{"formula": "AsCdNa(010) slab", "sg": "Pnma", "case": "8.9 Å slab", "xc": "r²SCAN+rVV10", "calculated lowest direct band-gap energy E_dir [eV]": 0.445}
{"formula": "CrF₆MgRb(11-20) slab", "sg": "P312", "case": "7.8 Å slab", "xc": "PBEsol+U", "largest local magnetic moment (spin contribution) [μB]": 2.813}
{"formula": "Ga2Al3", "sg": "R-3m", "case": "(10-11) surface, 7.5 Å film", "xc": "HISS", "calculated bandgap energy [eV]": 0.00}
{"formula": "ordered ZnS₀.₂₅Te₀.₇₅", "sg": "P1", "case": "neutral Te vacancy (V_Te) (site 2 of 3), periodic cell with 32 atoms", "xc": "DFT-r2SCAN", "mean radial shift ⟨Δr⟩ of the defect's first neighbours (negative if inward) [Å]": -0.332, "largest atomic shift in the host crystal [Å]": 0.784}
{"formula": "V4InC2Sb", "sg": "P-6m2", "case": "Zr substituting for V (site 2 of 2), 1 in 16", "xc": "DFT-HSE06", "density of electronic states g(E) within roughly 0.4 eV on either side of the Fermi level [states/eV per atom]": 0.463}
{"formula": "Au₃Ca₂Ga₄Rh", "sg": "P-4m2", "case": "neutral Rh-on-Au antisite defect (Rh_Au) (4-fold site), periodic cell with 30 atoms", "xc": "DFT-r2SCAN", "mean radial shift ⟨Δr⟩ of the defect's first neighbours (negative if inward) [Å]": -0.118, "largest atomic shift in the host crystal [Å]": 0.118}
{"formula": "L12 Fe₃Pt", "sg": "Pm-3m", "case": "Au at the Pt position (Au_Pt), 1/8 substitution", "xc": "AM05", "density of electronic states g(E) within roughly 0.4 eV on either side of the Fermi level [states/eV per atom]": 1.130, "spin polarisation of the electronic states near the Fermi level [%]": -53.77, "total spin magnetic moment of the cell [μB]": 67.31, "largest local magnetic moment (spin contribution) [μB]": 2.687}
{"formula": "AgZn₄", "sg": "Immm", "xc": "PET-OMat-S (machine-learned potential)", "remark": "without LO-TO splitting", "highest Γ-point phonon frequency [cm^-1]": 160}